First-principles data

- GaAs (F$\bar{4}$3m), Zr_Ga at the (111) extrinsic stacking fault, charge state +1: r2SCAN (VASP) (remark: not checked against measurements; uncertain by about 0.005 eV from the potential step across the fault) dopant segregation energy at the site closest to the fault plane, taken from the side of the polar fault with the lower dopant energy, negative values meaning segregation is favored -0.100 eV